When interstitial Sb in amorphous W50Si20N30 (inserted into the largest voids, then relaxed, average over sites) is calculated with PBEsol on r2SCAN geometries (remark: the same calculation in r2SCAN missed its lab check; a learned potential made the glass; a lower path may be missing; an estimate, as the glass settled further at some sites; other atoms move most in some hops; single hops understate the barrier to diffusion), the solution energy at the saddle point of the lowest-barrier hop, relative to bulk Sb is 2.58 eV.